Formula	System	Functional	Remark	Result
fluorinated wurtzite ZnO(10-10), with 11.9 F per nm²	surface O atom (bonded to 3 Zn, and to Ga of the adsorbate; 1.6 Å below the adsorbate-free surface's top heavy atom) beside reacted GaMe3 (split into C2H6Ga (on F and O) and CH3 (on Zn)), coverage 0.75 per nm²	r2SCAN ΔSCF on r2SCAN+rVV10 geometries	its lab check passed, but had no case like this; the surface is metastable, as it has a lower form; other products may be lower	core-level O 1s binding energy (from the vacuum level of the adsorbate-free surface, calibrated to one measured line) 537.48 eV; core-level O 1s binding-energy shift (relative to the substrate's own line) 0.31 eV; initial-state part of the O 1s shift (relative to the substrate's own line) 0.08 eV; final-state (screening) part of the O 1s shift (relative to the substrate's own line) 0.23 eV
F/a-HfO$_2$ at 6.7 F atoms nm⁻²	O atom (bonded to H and C, and to Hf of the surface; donating an H bond to F) of intact adsorbed iPrOH, areal coverage of 0.84 per square nanometer	r2SCAN ΔSCF on r2SCAN+rVV10 geometries	its lab check passed, but had no case like this; one small patch, and a learned potential made the glass; the surface is metastable, as it has a lower form; a bond of the surface opens	core-level O 1s binding energy (from the vacuum level of the adsorbate-free surface, calibrated to one measured line) 539.04 eV; core-level O 1s binding-energy shift (relative to the substrate's own line) 3.41 eV; initial-state part of the O 1s shift (relative to the substrate's own line) 1.90 eV; final-state (screening) part of the O 1s shift (relative to the substrate's own line) 1.51 eV
(101) face of alpha-cristobalite SiO$_2$ carrying 4.9 hydroxyls per square nanometre as single silanols	O atom (in C3H9O4Si; bonded to 2 O) of the adsorbed product of the step O-SiMe2(OMe)* + O3 → O-SiMe(OMe)(OOOMe)* (earlier: SiMe2(OMe)2 binds at O-H and loses OMe as MeOH), areal coverage of 0.61 per square nanometer	PBEsol ΔSCF on r2SCAN+rVV10 geometries	its lab check passed, but had no case like this; the product may have lower forms; less sure, as electrons probably drifted into a level that the hole pulls down	core-level O 1s binding energy (from the vacuum level of the adsorbate-free surface, calibrated to one measured line) 540.88 eV; core-level O 1s binding-energy shift (relative to the substrate's own line) 2.94 eV
chlorine-terminated silicon (111) with one chlorine atom on each outermost silicon atom	O atom (in H2O, which has no bond to the surface; bonded to 2 H) of reacted H2O2 (split into H2O (with no bond to the surface) and O (on Si)), areal coverage of 0.87 per square nanometer	r2SCAN ΔSCF on r2SCAN+rVV10 geometries	other products may be lower	core-level O 1s binding energy (from the vacuum level of the adsorbate-free surface, calibrated to one measured line) 537.96 eV